Computed values

Compound; Space group; System; Theory; Remark; Result
bare monoclinic HfO2(001); -; "F atom (bonded to Mo; F-Mo 1.84 Å) of intact adsorbed MoF6, coverage 0.95 per nm²"; r²SCAN ΔSCF on r²SCAN+rVV10 geometries; "not checked against measurements; the surface is metastable, as it has a lower form; partly dissociated, with a bond stretched by over 18%; at best metastable, as a reacted form is lower; a bond of the surface opens; less sure, as electrons probably drifted into a level that the hole pulls down"; "ΔBE(F 1s) vs. F bonded to Mo in MoF6(g) -2.56 eV; final-state relaxation contribution to the F 1s chemical shift from fluorine bonded to molybdenum in the free MoF6 molecule -1.49 eV"
HCl adsorbed on Al/Co-terminated CoAl(110) precovered with 6.6 H per nm²; -; 0.91 nm² cell; rev-vdW-DF2; this method missed its lab check on clean surfaces; "adsorption energy, with more negative values meaning stronger binding -0.27 eV; shift in adsorption energy vs. the clean surface (positive if weaker) -0.01 eV"
α-aluminum oxide; #167; iron interstitial defect, charge q = 0, 2S = 2; HSE06; -; "on-site spring constant k_min of iron in the most compliant direction 10.3 eV/Å²; on-site force constant of Fe along the intermediate principal axis 10.3 eV/Å²; on-site force constant of Fe along the stiffest direction 25.3 eV/Å²"
interstitial O near the interface of amorphous SiO2 on amorphous InGaZnO4 (model 2); -; 4.0 Å into the amorphous InGaZnO4 from interface 2, bonded to 2 In + 1 Zn at charge +1, bonded to 2 In + 1 Zn at charge -2, Fermi level at the VBM of amorphous InGaZnO4, against O2 molecules; r2SCAN; "one site in one model; the defect moves or rebonds away from this site; not checked against measurements"; "formation energy of the +1 charge state 0.02 eV; formation energy of the 0 charge state 0.28 eV"
AlAs (F-43m) at a substitutional Te doping level of 3.4×10²⁰ cm⁻³ (As-site dopant fraction x = 1.56%); -; without spin-orbit coupling, periodic arrangement of neutral dopant atoms, undoped bulk r2SCAN cell dimensions; HSE06 on r²SCAN geometries; not checked against measurements; Fermi energy measured from the bottom of the conduction band in the dopant-free host with as many added electrons and a uniform neutralizing background 0.228 eV
initially clean GaN(10-10) after adsorption of 12.2 H atoms per nm²; -; 0.99 nm² surface cell; r²SCAN+rVV10; -; "VBM of the upper half of the slab vs. vacuum -6.13 eV; lowest empty level of the top half of the slab, measured from vacuum -2.26 eV"
Cu2O; Pn-3m; Cl on O's site next to a vacancy of Cu, in its lowest form at each charge; HSE06; not checked against measurements; "defect relaxation volume in charge state -1 at EF = E_VBM -4.8 Å³; relaxation volume ΔV_rel of the -1 charge state, Fermi energy at the conduction band edge -8.6 Å³"
the gas-phase ion-pair formation e⁻ + As(OH)(OiPr)2 → As(OH)(OiPr)⁻ + OiPr⁺ (rearranged) + e⁻; -; -; r²SCAN-D4//ωB97X-D3(BJ); not checked against measurements; thermochemical threshold at 0 K 8.13 eV
initially adsorbate-free Mo(110) slab with H added at an areal density of 14.3 nm⁻²; -; recoil ejection of H from the surface, 0.84 nm² slab at 0 K, outermost H launched along the outward normal, 3 bonds to substrate Mo; PBEsol on r²SCAN geometries; the same calculation in r2SCAN missed its lab check on differences between elements' cohesive energies; frozen-geometry removal energy E_rem of neutral H 3.25 eV
gas-phase dissociative electron attachment e⁻ + Nb(O)HEt2 → Nb(O)HEt⁻ (rearranged) + C2H5; -; -; PBE0-D3(BJ)//ωB97X-D3(BJ); not checked against measurements; thermochemical threshold at 0 K 1.75 eV
H/Si0.5Ge0.5(100)-(2×1) at a coverage of one H on each dimer atom; -; "etch step (*Si)GeH3 + H(g) → *Si• + GeH4(g) (H• breaking the last Ge-Si back bond, from the Ge side; once the site has reacted with 2 H2), one Ge whose initial neighbour distances are H 1.53, H 1.53, H 1.54, Si 2.40 Å, with the 2.40 Å bond the one that breaks, in a 1.22 nm² cell"; HSE06-D3(BJ)//r²SCAN+rVV10 with a CCSD(T) cluster correction; "not checked against measurements; one random arrangement of the alloy"; ΔE_ads prior to reaction (< 0 when bound) 0.01 eV
germanium-I; -; hydrogen interstitial defect adjacent to a substitutional silicon dopant, at the measured lattice, charge 0, spin 1/2, about C3v symmetry, nucleus: Si with 1 H at 1.59 Å and 3 Ge at 2.37 to 2.38 Å, part of the defect, 3.32 Å from the atom with the most spin; DD-PBE0 on HSE06 geometries; "this charge is never the stable one; probably depends on the cell's size"; ∫(ρ↑ − ρ↓) dV over the atom's Voronoi cell 0.078 electrons
bixbyite indium(III) oxide; -; vacant oxygen site adjacent to a vacant indium site, In site, CN = 6 (O), d_avg = 2.19 Å, M = 2 μB (q = +3), 1 μB (q = +2); r²SCAN + one-dimensional multiphonon theory with HSE06 coupling; "the same atoms are lower as another defect; one charge would lose its carrier to a band; from an extrapolated curve; other routes probably dominate; such values missed their lab check badly, and real capture can be far faster"; direct multiphonon electron capture cross-section at 300 K, charge state +3 1.6e-19 cm²
amorphous SiO2 bearing 4.1 fluorine atoms per square nanometer; -; "surface F atom (bonded to Si, and to Zr of the adsorbate; 0.5 Å below the adsorbate-free surface's top heavy atom) beside intact adsorbed ZrCl4, surface concentration Γ = 0.69 nm⁻²"; r²SCAN+rVV10; "one small patch, and a learned potential made the glass; the surface is metastable, as it has a lower form"; "F–Si bond length 1.58 angstrom; interatomic distance of the F-Zr bond (substrate to adsorbate) 2.67 angstrom"
unsupported (001) nanosheet comprising 6 cationic layers of m-ZrO2 (P21/c); -; 2×1 surface cell, unpassivated surfaces, 1 Be_Zr and 1 V_O per 54 Å² supercell, dopants in the central layers of the slab; r²SCAN+rVV10; "not checked against measurements; the doped film is only metastable; the k-mesh can miss a band edge"; "ionization energy (IE) on the side with the higher vacuum energy 8.15 eV; ionisation energy on the lower-vacuum-level side 7.88 eV; higher-vacuum-level-side electron affinity 4.23 eV; electron affinity (EA) on the lower-vacuum-level side 3.97 eV; calculated Eg (counting any surface states) 3.92 eV"
Ru(0001) covered by a quarter monolayer of hcp-hollow O in a (2×2) structure; -; band of the symmetric C-H stretch of CH3 bonded to Ru (one mode per cell) at the reacting site after the step Pt(MeCp)Me3 → Pt(MeCp)Me2* + Me*, cell area 1.0 nm²; rev-vdW-DF2; "not checked against measurements; the product may have lower forms"; infrared intensity I⊥ (per cell, field perpendicular to the surface plane) 4.0 km/mol
the reaction BH2OC(CF3)(CHC(CF3)(O))* → BHOC(CF3)(CHC(CF3)(O))* + H* on Ir(111); -; -; harmonic transition-state theory on optB88-vdW//rev-vdW-DF2; "the same calculation in rev-vdW-DF2 missed its lab check on barriers; a bond is so stretched that an adsorbate may be little more than its pieces; a lower, chelated state may have been missed; the path may not begin at the reactant's pose; no saddle was found on the path"; "log10 of the rate constant of the forward reaction in s⁻¹ at 200 °C 12.9; log10 of the rate constant of the forward reaction in s⁻¹ at 300 °C 13.0; log10 of the rate constant of the forward reaction in s⁻¹ at 400 °C 13.1"
CdTe; F-43m; cleavage on the (100) plane, cut between atomic planes 1.64 Å apart, with Te outermost on one side and Cd on the other; r2SCAN; -; "rigid decohesion energy at an opening of 1.05 Å 0.906 J/m^2; rigid decohesion energy at an opening of 1.4 Å 1.325 J/m^2; rigid decohesion energy at an opening of 1.9 Å 1.776 J/m^2; rigid decohesion energy at an opening of 2.6 Å 2.070 J/m^2; rigid decohesion energy at an opening of 3.6 Å 2.202 J/m^2"
clean (0001) surface of cobalt; -; "surface Co atom (bonded to 9 Co, and to Si of the adsorbate; level with the adsorbate-free surface's top heavy atom) beside the adsorbed product of the step SiH3(NiPr2) → SiH3* + NiPr2*, surface concentration Γ = 1.19 nm⁻²"; PBEsol ΔSCF on r²SCAN+rVV10 geometries; "its lab check passed, but had no case like this; its calibration, in a metal, may not carry over; the product may have lower forms; about the mean of a spin-split line"; Co 2p3/2 binding energy (referenced to the Fermi level, calibrated to one measured line) 778.28 eV
low-density a-InGaZnO4 (ρ = 5.24 g/cm³); -; "O atom (bonded to 1 In and 2 Ga; 3.69 Å from the defect) at an O vacancy (charge +2; the missing O was bonded to 1 In and 2 Ga; nearest metals Ga at 2.0 Å, In at 2.6 Å, Zn at 2.8 Å, Ga at 2.8 Å and Ga at 3.2 Å)"; r2SCAN; "not checked against measurements; a learned potential made the glass; includes a lasting rearrangement of the glass; without the cell's charged background, about 0.2 eV higher per unit of positive charge; with the core hole its sign may differ"; "initial-state oxygen 1s core-electron binding energy minus its mean value in the film without defects 0.14 eV; initial-state contribution to the O 1s binding energy shift, referenced to the same atom with no defect present 0.23 eV"
amorphous In-Zn-O with In:Zn = 1:5; -; "O atom (neighbours Zn at 1.97 Å (which has 4 O), Zn at 2.05 Å (4 O), Zn at 2.07 Å (4 O), In at 2.18 Å (3 O); 2.74 Å from the defect) at an O vacancy with one H 2.7 Å away (charge 0; as H on metal; the missing O was bonded to 1 In and 2 Zn; the metals nearest to the vacant site are In at 1.7 Å, Zn at 2.2 Å, Zn at 2.5 Å, Zn at 2.6 Å and Zn at 3.1 Å)"; LAK on r²SCAN geometries; "a learned potential made the glass; this form is never the stable one in HSE06"; "s-projected atomic spin population (PAW sphere) 0.004 electrons; p-orbital spin population in the atom's PAW sphere 0.072 electrons"
intermediate in the aqueous cleavage of the Si-O bond of Si(OH)3-OH by OH⁻; -; "no further explicit waters, etchant at 1 mol/L, associative path; at this point: adduct"; ωB97M-V/SMD//B3LYP-D4; -; "WBI(Si–O_leaving) 0.66; intrinsic atomic orbital partial charge on the central silicon atom 1.87 e; intrinsic atomic orbital (IAO) charge of the departing oxygen -0.94 e"
h-boron nitride; -; silicon incorporated on the boron sublattice adjacent to beryllium incorporated on the boron sublattice, at the measured lattice, charge +1, spin 1/2, about C1 symmetry, nucleus: Si with 4 N at 1.63 to 1.99 Å, part of the defect, 4.06 Å from the atom with the most spin; DD-PBE0 on HSE06 geometries; -; ∫(ρ↑ − ρ↓) dV over the atom's Voronoi cell 0.000 electrons
aqueous cleavage of the Si-H bond of Si(OH)3-H by HF with H3O⁺; -; microsolvated by 3 additional H2O, c(preassociated etchant) = 1 mol/L, associative path; r²SCAN-D4/SMD//B3LYP-D4; this method missed its lab check; "G(reactant complex) − G(separated reactants) at 25 °C 20.2 kJ/mol; free energy of TS1 (Si–F formation with H transfer) relative to the isolated reactants at 25 °C 59.9 kJ/mol; ΔG(INT) vs. separated reactants (adduct, 25 °C) 41.1 kJ/mol; G(TS2) − G(separated reactants) for the Si–H bond-breaking and H-transfer step at 25 °C 57.9 kJ/mol; Gibbs free energy of the product complex relative to the separated reactants at 25 °C -89.4 kJ/mol"